bare buckled-dimer Ge(100), p(2×2) cell, following nitrogen adsorption to 1.6 × 10¹⁴ cm⁻², in-plane supercell area: 1.28 nm2 by r2SCAN+rVV10 (remark: a rebuilt layer, which a real surface needn't reach; from a provisional projection) => mean ICOHP of the intact back bonds to Ge before the modification (surface Ge bonded to 1 N of the added atoms) -4.67 eV, mean ICOHP of the intact back bonds to Ge after the modification (surface Ge bonded to 1 N of the added atoms) -4.87 eV
Si$_{0.5}$Ge$_{0.5}$(100) with 19.6 O atoms per nm² adsorbed onto its 2×1 phase of doubly Cl-occupied dimers (one Cl on each atom), in-plane supercell area: 1.23 nm2 by r2SCAN+rVV10 (remark: a rebuilt layer, which a real surface needn't reach; from a provisional projection; one random arrangement of the alloy) => mean ICOHP of the intact back bonds to Ge before the modification (surface Si bonded to 3 O of the added atoms) -5.41 eV, mean ICOHP of the intact back bonds to Ge after the modification (surface Si bonded to 3 O of the added atoms) -5.81 eV